[DFT (LDA)] Cd1 K1 Na1 S4 Sn1 [No. 82] (remark: doubtful: the cell and its end members may not have kept one structure): mixing energy relative to K₂CdSnS₄ and Na₂CdSnS₄ in the I4̄ structure = -19.65 meV atom⁻¹